Computed values

compound	space group	case	functional	remark	result	measured
Ag3SbSe4	Pmn2_1, No. 31	-	HSE06	-	calculated electronic band gap 0.68 eV	-
InNaGe2O6 pyroxene	-	-	HSE06	-	heat of formation -1.78 eV/atom	-
Hg2GeSe4	I-4, No. 82	neutral vacancy on the selenium sublattice (V(Se)), selenium-rich environment	r2SCANh	-	formation energy 1.63 eV	-
Zn9Au2Na(310) surface	I4_1/amd, No. 141	-	r²SCAN	-	surface formation energy 0.82 J/m²	-
HfSn2F8	C2/m	-	r2SCAN+rVV10	-	heat of formation -3.16 eV/atom	-
Nb10Ge7(2-1-11) surface	P-31m, No. 162	-	r²SCAN	-	surface formation energy 1.96 J/m²	-
Cu2ZnSiSe4	Pmn21	-	r2SCAN+rVV10	-	D_calc 5.34 g/cm3; decomposition energy (negative if stable) 2 meV/atom; energy of cohesion 3.66 eV/atom	density = 5.242 g/cm³ (wurtz-stannite, 300 K, X-ray)
Ni5Te4O12Br2	C2/c, No. 15	-	r2SCAN+U+rVV10	-	shear modulus 26 GPa; Young's modulus of elasticity 67 GPa	-
In2Hg3Se6	C2, No. 5	-	HSEsol	-	heat of formation -0.48 eV/atom	-
TcFe12	R-3	(13-41) surface	r²SCAN	-	surface formation energy 2.56 J/m²	-
Ag6SbF12	R-3, No. 148	-	r2SCAN+rVV10	the magnetic order is undecided	net spin moment 0.05 μ_B/atom	-
Al2CTe	I-42d	-	r²SCAN	-	V/N 18.6 Å^3/atom	-
AlVZr	I4/mmm, No. 139	-	r²SCAN	-	heat of formation -0.28 eV/atom	-
GaAl7N8	Cm	Cd on Al's site	the study of a defect (r2SCAN, against HSE06's band edges, with one trapped carrier's self-interaction removed)	-	defect formation enthalpy at mid-gap EF under the growth conditions most favourable to the defect 2.93 eV	-
HoPd6Cu6	Immm	-	r²SCAN	-	V/N 14.2 Å^3/atom	-
M-type TaGdO4	C2/c, No. 15	-	HSE06	-	heat of formation -3.34 eV/atom	-